Computed values

Within G0W0@ωB97X-D3(BJ)//ωB97X-D3(BJ), gaseous Rh(C5Me5) (name: (pentamethylcyclopentadienyl)rhodium) (remark: not checked against measurements) is found to have a binding energy of occupied level 7 (counted from the highest, with levels of like energy grouped) of 9.4 eV, a binding energy of occupied level 8 (counted from the highest, with levels of like energy grouped) of 11.2 eV, a binding energy of occupied level 9 (counted from the highest, with levels of like energy grouped) of 11.4 eV, a binding energy of occupied level 10 (counted from the highest, with levels of like energy grouped) of 11.6 eV, a binding energy of occupied level 11 (counted from the highest, with levels of like energy grouped) of 12.4 eV and a binding energy of occupied level 12 (counted from the highest, with levels of like energy grouped) of 13.1 eV.

gaseous SiF3(Me-amd) (name: (N,N'-dimethylacetamidinato)trifluorosilane) was studied in G0W0@ωB97X-D3(BJ)//ωB97X-D3(BJ), where its binding energy of occupied level 7 (counted from the highest, with levels of like energy grouped) equals 14.7 eV, its binding energy of occupied level 8 (counted from the highest, with levels of like energy grouped) equals 14.8 eV, its binding energy of occupied level 9 (counted from the highest, with levels of like energy grouped) equals 15.1 eV, its binding energy of occupied level 10 (counted from the highest, with levels of like energy grouped) equals 15.2 eV, its binding energy of occupied level 11 (counted from the highest, with levels of like energy grouped) equals 15.3 eV and its binding energy of occupied level 12 (counted from the highest, with levels of like energy grouped) equals 15.5 eV.

gaseous Ti(vinyl)(NMe2)3 (name: tris(dimethylamido)(vinyl)titanium) was studied in G0W0@ωB97X-D3(BJ)//ωB97X-D3(BJ) (remark: not checked against measurements), where its binding energy of occupied level 7 (counted from the highest, with levels of like energy grouped) equals 13.0 eV, its binding energy of occupied level 8 (counted from the highest, with levels of like energy grouped) equals 13.8 eV, its binding energy of occupied level 9 (counted from the highest, with levels of like energy grouped) equals 14.5 eV, its binding energy of occupied level 10 (counted from the highest, with levels of like energy grouped) equals 14.9 eV, its binding energy of occupied level 11 (counted from the highest, with levels of like energy grouped) equals 15.2 eV and its binding energy of occupied level 12 (counted from the highest, with levels of like energy grouped) equals 15.5 eV.

Within G0W0@ωB97X-D3(BJ)//ωB97X-D3(BJ), gaseous TaFCl (name: chlorofluorotantalum) (remark: not checked against measurements; a ground state's spin is unsure) is found to have a binding energy of occupied level 7 (counted from the highest, with levels of like energy grouped) of 24.8 eV and a binding energy of occupied level 8 (counted from the highest, with levels of like energy grouped) of 35.9 eV.

Within G0W0@ωB97X-D3(BJ)//ωB97X-D3(BJ), gaseous ZrCp2Me (name: bis(cyclopentadienyl)(methyl)zirconium) (remark: not checked against measurements) is found to have a binding energy of occupied level 7 (counted from the highest, with levels of like energy grouped) of 13.0 eV, a binding energy of occupied level 8 (counted from the highest, with levels of like energy grouped) of 13.6 eV, a binding energy of occupied level 9 (counted from the highest, with levels of like energy grouped) of 13.8 eV, a binding energy of occupied level 10 (counted from the highest, with levels of like energy grouped) of 17.5 eV, a binding energy of occupied level 11 (counted from the highest, with levels of like energy grouped) of 18.0 eV and a binding energy of occupied level 12 (counted from the highest, with levels of like energy grouped) of 20.4 eV.

Within G0W0@ωB97X-D3(BJ)//ωB97X-D3(BJ), gaseous VOF2 (name: difluorooxovanadium) (remark: not checked against measurements) is found to have a binding energy of occupied level 7 (counted from the highest, with levels of like energy grouped) of 16.6 eV, a binding energy of occupied level 8 (counted from the highest, with levels of like energy grouped) of 29.4 eV and a binding energy of occupied level 9 (counted from the highest, with levels of like energy grouped) of 36.4 eV.

gaseous TaO(NH2)2 (name: diamidooxotantalum) was studied in G0W0@ωB97X-D3(BJ)//ωB97X-D3(BJ) (remark: not checked against measurements), where its binding energy of occupied level 7 (counted from the highest, with levels of like energy grouped) equals 13.7 eV, its binding energy of occupied level 8 (counted from the highest, with levels of like energy grouped) equals 14.6 eV, its binding energy of occupied level 9 (counted from the highest, with levels of like energy grouped) equals 16.8 eV, its binding energy of occupied level 10 (counted from the highest, with levels of like energy grouped) equals 26.3 eV, its binding energy of occupied level 11 (counted from the highest, with levels of like energy grouped) equals 26.4 eV and its binding energy of occupied level 12 (counted from the highest, with levels of like energy grouped) equals 26.8 eV.

gaseous RhCp(C2Me2) (name: (2-butyne)(cyclopentadienyl)rhodium) was studied in G0W0@ωB97X-D3(BJ)//ωB97X-D3(BJ) (remark: not checked against measurements), where its binding energy of occupied level 7 (counted from the highest, with levels of like energy grouped) equals 10.7 eV, its binding energy of occupied level 8 (counted from the highest, with levels of like energy grouped) equals 10.8 eV, its binding energy of occupied level 9 (counted from the highest, with levels of like energy grouped) equals 13.2 eV, its binding energy of occupied level 10 (counted from the highest, with levels of like energy grouped) equals 13.2 eV, its binding energy of occupied level 11 (counted from the highest, with levels of like energy grouped) equals 13.8 eV and its binding energy of occupied level 12 (counted from the highest, with levels of like energy grouped) equals 14.1 eV.

gaseous SiMe3F (name: fluorotrimethylsilane) was studied in G0W0@ωB97X-D3(BJ)//ωB97X-D3(BJ), where its binding energy of occupied level 7 (counted from the highest, with levels of like energy grouped) equals 17.7 eV.

Within G0W0@ωB97X-D3(BJ)//ωB97X-D3(BJ), gaseous CoOF2 (name: difluorooxocobalt) (remark: not checked against measurements) is found to have a binding energy of occupied level 7 (counted from the highest, with levels of like energy grouped) of 14.2 eV, a binding energy of occupied level 8 (counted from the highest, with levels of like energy grouped) of 14.5 eV, a binding energy of occupied level 9 (counted from the highest, with levels of like energy grouped) of 14.9 eV, a binding energy of occupied level 10 (counted from the highest, with levels of like energy grouped) of 15.3 eV, a binding energy of occupied level 11 (counted from the highest, with levels of like energy grouped) of 15.7 eV and a binding energy of occupied level 12 (counted from the highest, with levels of like energy grouped) of 16.0 eV.

gaseous Ru(allyl)2 (name: bis(allyl)ruthenium) was studied in G0W0@ωB97X-D3(BJ)//ωB97X-D3(BJ) (remark: not checked against measurements; a ground state's spin is unsure), where its binding energy of occupied level 7 (counted from the highest, with levels of like energy grouped) equals 11.3 eV, its binding energy of occupied level 8 (counted from the highest, with levels of like energy grouped) equals 13.0 eV, its binding energy of occupied level 9 (counted from the highest, with levels of like energy grouped) equals 13.4 eV, its binding energy of occupied level 10 (counted from the highest, with levels of like energy grouped) equals 14.4 eV, its binding energy of occupied level 11 (counted from the highest, with levels of like energy grouped) equals 15.8 eV and its binding energy of occupied level 12 (counted from the highest, with levels of like energy grouped) equals 16.3 eV.

gaseous Zr(OH) (name: hydroxozirconium) was studied in G0W0@ωB97X-D3(BJ)//ωB97X-D3(BJ) (remark: not checked against measurements), where its binding energy of occupied level 7 (counted from the highest, with levels of like energy grouped) equals 36.9 eV and its binding energy of occupied level 8 (counted from the highest, with levels of like energy grouped) equals 38.2 eV.

gaseous FeF(CO)2 (name: dicarbonylfluoroiron) was studied in G0W0@ωB97X-D3(BJ)//ωB97X-D3(BJ) (remark: not checked against measurements; a ground state's spin is unsure), where its binding energy of occupied level 7 (counted from the highest, with levels of like energy grouped) equals 11.3 eV, its binding energy of occupied level 8 (counted from the highest, with levels of like energy grouped) equals 12.5 eV, its binding energy of occupied level 9 (counted from the highest, with levels of like energy grouped) equals 13.1 eV, its binding energy of occupied level 10 (counted from the highest, with levels of like energy grouped) equals 13.2 eV, its binding energy of occupied level 11 (counted from the highest, with levels of like energy grouped) equals 13.4 eV and its binding energy of occupied level 12 (counted from the highest, with levels of like energy grouped) equals 13.8 eV.

gaseous Ir(C5Me5)(cod) (name: (1,5-cyclooctadiene)(pentamethylcyclopentadienyl)iridium) was studied in G0W0@ωB97X-D3(BJ)//ωB97X-D3(BJ) (remark: not checked against measurements), where its binding energy of occupied level 7 (counted from the highest, with levels of like energy grouped) equals 9.5 eV, its binding energy of occupied level 8 (counted from the highest, with levels of like energy grouped) equals 9.6 eV, its binding energy of occupied level 9 (counted from the highest, with levels of like energy grouped) equals 10.8 eV, its binding energy of occupied level 10 (counted from the highest, with levels of like energy grouped) equals 11.8 eV, its binding energy of occupied level 11 (counted from the highest, with levels of like energy grouped) equals 11.9 eV and its binding energy of occupied level 12 (counted from the highest, with levels of like energy grouped) equals 12.1 eV.

gaseous AuF3 (name: gold trifluoride) was studied in G0W0@ωB97X-D3(BJ)//ωB97X-D3(BJ) (remark: not checked against measurements), where its binding energy of occupied level 7 (counted from the highest, with levels of like energy grouped) equals 17.0 eV, its binding energy of occupied level 8 (counted from the highest, with levels of like energy grouped) equals 17.6 eV, its binding energy of occupied level 9 (counted from the highest, with levels of like energy grouped) equals 18.0 eV, its binding energy of occupied level 10 (counted from the highest, with levels of like energy grouped) equals 18.3 eV, its binding energy of occupied level 11 (counted from the highest, with levels of like energy grouped) equals 35.8 eV and its binding energy of occupied level 12 (counted from the highest, with levels of like energy grouped) equals 36.6 eV.

gaseous Mo(EtCp)(CO)(NO) (name: carbonyl(ethylcyclopentadienyl)(nitrosyl)molybdenum) was studied in G0W0@ωB97X-D3(BJ)//ωB97X-D3(BJ) (remark: not checked against measurements), where its binding energy of occupied level 7 (counted from the highest, with levels of like energy grouped) equals 13.5 eV, its binding energy of occupied level 8 (counted from the highest, with levels of like energy grouped) equals 14.1 eV, its binding energy of occupied level 9 (counted from the highest, with levels of like energy grouped) equals 14.6 eV, its binding energy of occupied level 10 (counted from the highest, with levels of like energy grouped) equals 14.7 eV, its binding energy of occupied level 11 (counted from the highest, with levels of like energy grouped) equals 15.2 eV and its binding energy of occupied level 12 (counted from the highest, with levels of like energy grouped) equals 15.4 eV.

Within G0W0@ωB97X-D3(BJ)//ωB97X-D3(BJ), gaseous CoMe2 (name: dimethylcobalt) (remark: not checked against measurements) is found to have a binding energy of occupied level 7 (counted from the highest, with levels of like energy grouped) of 11.8 eV, a binding energy of occupied level 8 (counted from the highest, with levels of like energy grouped) of 12.6 eV, a binding energy of occupied level 9 (counted from the highest, with levels of like energy grouped) of 12.6 eV, a binding energy of occupied level 10 (counted from the highest, with levels of like energy grouped) of 13.2 eV, a binding energy of occupied level 11 (counted from the highest, with levels of like energy grouped) of 13.3 eV and a binding energy of occupied level 12 (counted from the highest, with levels of like energy grouped) of 13.4 eV.

gaseous TaO(OMe)2 (name: dimethoxooxotantalum) was studied in G0W0@ωB97X-D3(BJ)//ωB97X-D3(BJ) (remark: not checked against measurements), where its binding energy of occupied level 7 (counted from the highest, with levels of like energy grouped) equals 15.9 eV, its binding energy of occupied level 8 (counted from the highest, with levels of like energy grouped) equals 16.1 eV, its binding energy of occupied level 9 (counted from the highest, with levels of like energy grouped) equals 16.4 eV, its binding energy of occupied level 10 (counted from the highest, with levels of like energy grouped) equals 22.5 eV, its binding energy of occupied level 11 (counted from the highest, with levels of like energy grouped) equals 26.6 eV and its binding energy of occupied level 12 (counted from the highest, with levels of like energy grouped) equals 30.8 eV.

Within G0W0@ωB97X-D3(BJ)//ωB97X-D3(BJ), gaseous SnHCl2 (name: dichlorohydridotin) (remark: not checked against measurements) is found to have a binding energy of occupied level 7 (counted from the highest, with levels of like energy grouped) of 13.1 eV, a binding energy of occupied level 8 (counted from the highest, with levels of like energy grouped) of 13.4 eV, a binding energy of occupied level 9 (counted from the highest, with levels of like energy grouped) of 13.5 eV, a binding energy of occupied level 10 (counted from the highest, with levels of like energy grouped) of 16.6 eV, a binding energy of occupied level 11 (counted from the highest, with levels of like energy grouped) of 17.2 eV and a binding energy of occupied level 12 (counted from the highest, with levels of like energy grouped) of 24.8 eV.

gaseous ZrCl(NMe2)2 (name: chlorobis(dimethylamido)zirconium) was studied in G0W0@ωB97X-D3(BJ)//ωB97X-D3(BJ) (remark: not checked against measurements), where its binding energy of occupied level 7 (counted from the highest, with levels of like energy grouped) equals 11.8 eV, its binding energy of occupied level 8 (counted from the highest, with levels of like energy grouped) equals 11.9 eV, its binding energy of occupied level 9 (counted from the highest, with levels of like energy grouped) equals 13.2 eV, its binding energy of occupied level 10 (counted from the highest, with levels of like energy grouped) equals 13.5 eV, its binding energy of occupied level 11 (counted from the highest, with levels of like energy grouped) equals 14.1 eV and its binding energy of occupied level 12 (counted from the highest, with levels of like energy grouped) equals 15.3 eV.

gaseous AlCl(NEt2) (name: chloro(diethylamido)aluminium) was studied in G0W0@ωB97X-D3(BJ)//ωB97X-D3(BJ) (remark: not checked against measurements), where its binding energy of occupied level 7 (counted from the highest, with levels of like energy grouped) equals 12.4 eV, its binding energy of occupied level 8 (counted from the highest, with levels of like energy grouped) equals 12.8 eV, its binding energy of occupied level 9 (counted from the highest, with levels of like energy grouped) equals 13.3 eV, its binding energy of occupied level 10 (counted from the highest, with levels of like energy grouped) equals 13.7 eV, its binding energy of occupied level 11 (counted from the highest, with levels of like energy grouped) equals 14.1 eV and its binding energy of occupied level 12 (counted from the highest, with levels of like energy grouped) equals 14.6 eV.

Within G0W0@ωB97X-D3(BJ)//ωB97X-D3(BJ), gaseous Zr(OMe)4(OH2) (name: aquatetramethoxozirconium) (remark: not checked against measurements) is found to have a binding energy of occupied level 7 (counted from the highest, with levels of like energy grouped) of 15.0 eV, a binding energy of occupied level 8 (counted from the highest, with levels of like energy grouped) of 15.0 eV, a binding energy of occupied level 9 (counted from the highest, with levels of like energy grouped) of 15.1 eV, a binding energy of occupied level 10 (counted from the highest, with levels of like energy grouped) of 15.3 eV, a binding energy of occupied level 11 (counted from the highest, with levels of like energy grouped) of 15.4 eV and a binding energy of occupied level 12 (counted from the highest, with levels of like energy grouped) of 15.6 eV.

Within G0W0@ωB97X-D3(BJ)//ωB97X-D3(BJ), gaseous ZrCl(OMe)3 (name: chlorotrimethoxozirconium) (remark: not checked against measurements) is found to have a binding energy of occupied level 7 (counted from the highest, with levels of like energy grouped) of 15.5 eV, a binding energy of occupied level 8 (counted from the highest, with levels of like energy grouped) of 15.5 eV, a binding energy of occupied level 9 (counted from the highest, with levels of like energy grouped) of 15.7 eV, a binding energy of occupied level 10 (counted from the highest, with levels of like energy grouped) of 22.0 eV, a binding energy of occupied level 11 (counted from the highest, with levels of like energy grouped) of 23.4 eV and a binding energy of occupied level 12 (counted from the highest, with levels of like energy grouped) of 30.1 eV.

gaseous SiCl3(OH) (name: trichloro(hydroxy)silane) was studied in G0W0@ωB97X-D3(BJ)//ωB97X-D3(BJ), where its binding energy of occupied level 7 (counted from the highest, with levels of like energy grouped) equals 15.4 eV, its binding energy of occupied level 8 (counted from the highest, with levels of like energy grouped) equals 15.4 eV, its binding energy of occupied level 9 (counted from the highest, with levels of like energy grouped) equals 17.1 eV and its binding energy of occupied level 10 (counted from the highest, with levels of like energy grouped) equals 19.8 eV.

gaseous MoO2(acac) (name: (acetylacetonato)dioxomolybdenum) was studied in G0W0@ωB97X-D3(BJ)//ωB97X-D3(BJ) (remark: not checked against measurements), where its binding energy of occupied level 7 (counted from the highest, with levels of like energy grouped) equals 12.1 eV, its binding energy of occupied level 8 (counted from the highest, with levels of like energy grouped) equals 12.4 eV, its binding energy of occupied level 9 (counted from the highest, with levels of like energy grouped) equals 12.7 eV, its binding energy of occupied level 10 (counted from the highest, with levels of like energy grouped) equals 13.0 eV, its binding energy of occupied level 11 (counted from the highest, with levels of like energy grouped) equals 13.5 eV and its binding energy of occupied level 12 (counted from the highest, with levels of like energy grouped) equals 13.8 eV.

gaseous RhCp(NCMe) (name: (acetonitrile)(cyclopentadienyl)rhodium) was studied in G0W0@ωB97X-D3(BJ)//ωB97X-D3(BJ) (remark: not checked against measurements), where its binding energy of occupied level 7 (counted from the highest, with levels of like energy grouped) equals 11.9 eV, its binding energy of occupied level 8 (counted from the highest, with levels of like energy grouped) equals 13.1 eV, its binding energy of occupied level 9 (counted from the highest, with levels of like energy grouped) equals 13.5 eV, its binding energy of occupied level 10 (counted from the highest, with levels of like energy grouped) equals 14.0 eV, its binding energy of occupied level 11 (counted from the highest, with levels of like energy grouped) equals 14.1 eV and its binding energy of occupied level 12 (counted from the highest, with levels of like energy grouped) equals 14.5 eV.

gaseous SI2 (name: sulfur diiodide) was studied in G0W0@ωB97X-D3(BJ)//ωB97X-D3(BJ), where its binding energy of occupied level 7 (counted from the highest, with levels of like energy grouped) equals 19.7 eV.

Within G0W0@ωB97X-D3(BJ)//ωB97X-D3(BJ), gaseous AsF2Cl (name: chlorodifluoroarsine) is found to have a binding energy of occupied level 7 (counted from the highest, with levels of like energy grouped) of 16.7 eV, a binding energy of occupied level 8 (counted from the highest, with levels of like energy grouped) of 16.9 eV and a binding energy of occupied level 9 (counted from the highest, with levels of like energy grouped) of 17.5 eV.

gaseous Nb(vinyl)F4 (name: tetrafluoro(vinyl)niobium) was studied in G0W0@ωB97X-D3(BJ)//ωB97X-D3(BJ) (remark: not checked against measurements), where its binding energy of occupied level 7 (counted from the highest, with levels of like energy grouped) equals 15.7 eV, its binding energy of occupied level 8 (counted from the highest, with levels of like energy grouped) equals 16.1 eV, its binding energy of occupied level 9 (counted from the highest, with levels of like energy grouped) equals 16.7 eV, its binding energy of occupied level 10 (counted from the highest, with levels of like energy grouped) equals 16.9 eV, its binding energy of occupied level 11 (counted from the highest, with levels of like energy grouped) equals 17.0 eV and its binding energy of occupied level 12 (counted from the highest, with levels of like energy grouped) equals 17.5 eV.